{"compound": "Br4Cl4ThTi", "space_group": "C2", "method": "r2SCAN+rVV10", "net spin moment [Bohr magnetons per atom]": 0.00}
{"compound": "PtScZn", "space_group": "I4mm", "method": "DFT-r2SCAN", "net spin moment [Bohr magnetons per atom]": 0.00}
{"compound": "BrI2Rb2Tl", "space_group": "P-3m1", "method": "DFT-r2SCAN", "net spin moment [Bohr magnetons per atom]": 0.00}
{"compound": "Ca2NPSr", "space_group": "Cc", "method": "DFT-PBEsol", "net spin moment [Bohr magnetons per atom]": 0.00}